DFT results

HSE06 run on europium cobalt antimonide EuCo4Sb3 (#123) finished: calculated Eg = 0.00 eV
r²SCAN run on CuMn2InS4 (I-42m) finished: magnetization M = 0.00 μB per atom
r2SCAN+rVV10+SOC run on C6Cl4S6Fe2 (C2/m), at 2 GPa finished: cell volume per atom = 22.0 Å^3/atom
PBEsol+DMFT run on gold nickel phosphide Au5NiP (#123) finished: largest screened d-shell local moment in the paramagnetic phase = 0.620 μ_B, maximum instantaneous local moment of a d shell = 0.997 μ_B
PET-OMAD-S (machine-learned potential) run on zirconium germanide ZrGe2 (#191) finished: ΔHf = -0.20 eV per atom
HSE06 run on SrZrSeO6 (#149) finished: cell volume per atom = 13.9 Å^3/atom
r²SCAN run on PbGeAs2 (#122) finished: median of the optical transition energies = 1.941 eV
HSE06 run on Li2SnGeSe4 (#121) finished: calculated direct gap Eg,dir = 2.062 eV, directionally averaged hole effective mass (harmonic mean) = 0.388 m_0